DFT results

Ir₄Mg₃Zr [P4/mmm]
functional: r2SCAN meta-GGA
plasma frequency: 6.19 eV
rms band velocity at the Fermi level: 8.42 ×10⁵ m/s
bulk resistivity × electron mean free path: 11.3 ×10⁻¹⁶ Ω m²
minimum plasma frequency: 6.08 eV
Drude plasma energy (maximum over directions): 6.38 eV
resistivity × MFP along the best axis: 11.1 ×10⁻¹⁶ Ω m²

MnGa2I8 [C2/m]
functional: r2SCAN+U+rVV10
volume per atom: 39.0 Å^3/atom